When bcc W asymmetric Σ27 35.4° (1 -4 1)/(-11 -4 5) grain boundary with interstitial O (number 63 of 88 candidate sites, most stable first, ranked by a machine-learned force field, solute areal density 0.78 nm⁻²) is calculated with LAK + Landauer transport (remark: the same calculation in r2SCAN missed its lab check on pure metals' clean boundaries), the change in specific resistance relative to the clean grain boundary is 0.255 fΩ m², the area-specific resistance is 1.91 fΩ m², the mean probability of electron backscattering into the (1 -4 1) grain for incidence from that grain is 59.6 %, the mean probability of electron backscattering into the (-11 -4 5) grain for incidence from that grain is 58.1 % and the Landauer G/A is 0.3081 ×10¹⁵ S/m².